DFT results

r²SCAN+rVV10 predicts that a cubic CoSi2(110)/cubic CsF(110) stack (remark: this method failed a lab check: work of separation) has a separation work of 0.428 J/m².
r²SCAN+rVV10 gives Fm-3m Ag(110) on Pbcn V2C(110) a separation work of 3.48 J/m², a d_min (film–substrate) of 2.66 Å and a ΔΦ (Ag relative to V2C) of 0.360 eV.
r²SCAN+rVV10 with HSE06 band edges gives the Ag(001)–V2O5(001) interface a Schottky barrier to the conduction band of 0.525 eV.
r²SCAN+rVV10 predicts that Fm-3m Au(111) on P4/nmm HfSiS(001) has a separation work of 0.815 J/m², a d_min (film–substrate) of 2.55 Å and a ΔΦ (Au relative to HfSiS) of 0.497 eV.